We ran r2SCAN+rVV10 shifted to the HSE06 gap on C8H17BrN2 (P21) and found that its direct absorption onset at α = 1 μm⁻¹ is 6.15 eV, its calculated blueshift of the absorption onset from the bandgap is 0.06 eV, its direct absorption onset at α = 10 μm⁻¹ is 6.39 eV, its direct absorption coefficient at 589 nm is 0.00 per μm and its maximum theoretical PV efficiency for a 0.5-micrometer-thick absorber (direct absorption only) is 0.0 %.
When RbCuICl6 (C2) is calculated with r2SCAN+rVV10 shifted to the HSE06 gap, the direct absorption onset at α = 1 μm⁻¹ is 2.80 eV, the calculated blueshift of the absorption onset from the bandgap is 0.05 eV, the direct absorption onset at α = 10 μm⁻¹ is 4.18 eV, the direct absorption coefficient at 589 nm is 0.00 per μm and the maximum theoretical PV efficiency for a 0.5-micrometer-thick absorber (direct absorption only) is 4.3 %.
We ran r2SCAN shifted to the HSE06 gap on Li3GaGeO5 (Pna21) and found that its direct absorption onset at α = 1 μm⁻¹ is 5.34 eV, its calculated blueshift of the absorption onset from the bandgap is 0.05 eV, its direct absorption onset at α = 10 μm⁻¹ is 6.15 eV, its direct absorption coefficient at 589 nm is 0.00 per μm and its maximum theoretical PV efficiency for a 0.5-micrometer-thick absorber (direct absorption only) is 0.0 %.
We ran r2SCAN+rVV10 shifted to the HSE06 gap on C3H16N2O8P2 (C2/c) and found that its direct absorption onset at α = 1 μm⁻¹ is 8.42 eV, its calculated blueshift of the absorption onset from the bandgap is 0.73 eV, its direct absorption onset at α = 10 μm⁻¹ is 9.14 eV, its direct absorption coefficient at 589 nm is 0.00 per μm and its maximum theoretical PV efficiency for a 0.5-micrometer-thick absorber (direct absorption only) is 0.0 %.
When C24H20CuN14O6 (P-1) is calculated with r2SCAN+rVV10 shifted to the HSE06 gap, the direct absorption onset at α = 1 μm⁻¹ is 4.32 eV, the calculated blueshift of the absorption onset from the bandgap is 0.79 eV, the direct absorption onset at α = 10 μm⁻¹ is 4.76 eV, the direct absorption coefficient at 589 nm is 0.00 per μm and the maximum theoretical PV efficiency for a 0.5-micrometer-thick absorber (direct absorption only) is 0.1 %.
We ran r2SCAN shifted to the HSE06 gap on theta-Al2O3 and found that its direct absorption onset at α = 1 μm⁻¹ is 6.94 eV, its calculated blueshift of the absorption onset from the bandgap is 0.37 eV, its direct absorption onset at α = 10 μm⁻¹ is 7.83 eV, its direct absorption coefficient at 589 nm is 0.00 per μm and its maximum theoretical PV efficiency for a 0.5-micrometer-thick absorber (direct absorption only) is 0.0 %.
We ran r2SCAN+U shifted to the HSE06 gap on Na3Cr3GeO8 (R-3m) and found that its direct absorption onset at α = 1 μm⁻¹ is 5.17 eV, its calculated blueshift of the absorption onset from the bandgap is 0.43 eV, its direct absorption onset at α = 10 μm⁻¹ is 5.66 eV, its direct absorption coefficient at 589 nm is 0.00 per μm and its maximum theoretical PV efficiency for a 0.5-micrometer-thick absorber (direct absorption only) is 0.0 %.
When Na2SnGeCl6 (R3) is calculated with r2SCAN+rVV10 shifted to the HSE06 gap, the direct absorption onset at α = 1 μm⁻¹ is 4.44 eV, the calculated blueshift of the absorption onset from the bandgap is 0.08 eV, the direct absorption onset at α = 10 μm⁻¹ is 4.59 eV, the direct absorption coefficient at 589 nm is 0.00 per μm and the maximum theoretical PV efficiency for a 0.5-micrometer-thick absorber (direct absorption only) is 0.0 %.